Simulation summary

BaMnRuH₆ in P6₃mc
functional: r2SCAN meta-GGA
net magnetic moment μ: 0.00 Bohr magnetons per atom